compound  symmetry  system  method  result
CaPtGe  No. 44  at 3 GPa  r²SCAN  minimum optical phonon frequency ω_min at the Γ point (imaginary modes negative) 79.91 cm-1
YIn2AlN4  No. 82  -  PET-OMAD-S (machine-learned potential)  isotropic shear modulus μ (Hill approximation) 43.93 GPa; polycrystalline Young's modulus (Hill) 119.3 GPa; single-crystal elastic constant C11 177.2 GPa; single-crystal elastic constant C12 118.8 GPa; single-crystal elastic constant C13 121.7 GPa; single-crystal elastic constant C33 176.2 GPa